Calculated properties

r2SCAN meta-GGA gives a (110) slab of Ti12Fe12N5 in F-43m a surface energy of 2.55 J/m².